First-principles data

## bare Al(111) surface, surface Al atom (bonded to H and 6 Al; 0.4 Å above the adsorbate-free surface's top heavy atom) beside reacted HCl (split into Cl (on Al) and H (on Al)), coverage = 0.91/nm2
r2SCAN on r2SCAN+rVV10 geometries results
remark: other products may be lower
Bader charge of Al (ground state): 0.89 e
Bader charge of Al (with the core hole, counting its charge): -0.46 e

## sapphire (Al₂O₃), pair made of an interstitial hydrogen atom and fluorine replacing oxygen, charge 0, atom: Al with 1 H at 1.73 Å, 5 O at 1.85 to 2.11 Å and 1 F at 2.16 Å, 1.7 Å from the defect
r²SCAN results
Bader charge of Al (ground state): 2.49 e
change in the Bader charge of Al (from the perfect crystal): -0.02 e